Computed values

With r2SCAN+SOC, we obtain for HfCuZn (Immm) (remark: doubtful: it includes the strain energy of another functional's geometry) an E_form of -0.18 eV atom⁻¹. With GGA-PBEsol, we obtain for GaInS2Te (Cc) an E_form of -0.47 eV atom⁻¹. Calculations on Ga4Sr (I4/mmm) with GGA-PBEsol yield an E_form of -0.45 eV atom⁻¹. Calculations on Pt2Pd2Co3Ni (C2/m) with r²SCAN yield an E_form of -0.06 eV atom⁻¹. With TM, we obtain for bismuth sulfide (C2/m) (remark: doubtful: it includes the strain energy of another functional's geometry) an E_form of -0.45 eV atom⁻¹. When Bi2S3 (Pnma) is measured, the formation enthalpy is -143 kJ/mol, or -0.296 eV/atom (298 K). With LDA, we obtain for Al5In2P3Sb4 (R3m) an E_form of -0.19 eV atom⁻¹. With HSE, we obtain for In2NiPd (Fm-3m) (remark: doubtful: it includes the strain energy of another functional's geometry) an E_form of -0.44 eV atom⁻¹. Calculations on AlInCu2Pd2Ti2 (P-4m2) with HSE yield an E_form of -0.55 eV atom⁻¹. With HSE, we obtain for Ga2BP3 (Imm2) an E_form of -0.36 eV atom⁻¹. With r²SCAN, we obtain for Al5InAs3P3 (P3m1) an E_form of -0.62 eV atom⁻¹. With r²SCAN, we obtain for AuCu3Ag4Sb4 (I-42m) an E_form of 0.06 eV atom⁻¹. Calculations on RuLaAs2 (R-3m) with TM yield an E_form of -0.90 eV atom⁻¹. Calculations on GaInPAs (P222_1) with HSE yield an E_form of -0.39 eV atom⁻¹. With r²SCAN, we obtain for PdYLiSi (F-43m) an E_form of -0.74 eV atom⁻¹. With vdW-DF2, we obtain for SnMg4Sb (P4/mmm) an E_form of -0.20 eV atom⁻¹. Calculations on SnZnAu2Te4 (I-42m) with PET-OMat-S (machine-learned potential) yield an E_form of -0.19 eV atom⁻¹.